Calculated properties

substitutional Mo on the Ta site in amorphous Ta50N32O18, site-averaged / RPBE on r²SCAN geometries (remark: not checked against measurements; a learned potential made the glass; the electronic state varies in some hops; some hops differ from the host atom's; sites were chosen for an easy hop of the host's atom) / activation energy offset from tantalum self-diffusion by vacancy hopping (migration energy difference minus vacancy binding energy): 0.41 eV
substitutional Ir on the Ta site in amorphous Ta2N, site-averaged / r²SCAN (remark: not checked against measurements; a learned potential made the glass; other atoms move most in some hops; some hops don't start from their lowest state; some hops differ from the host atom's; only 2 sites gave a value; sites were chosen for an easy hop of the host's atom) / activation energy offset from tantalum self-diffusion by vacancy hopping (migration energy difference minus vacancy binding energy): -0.87 eV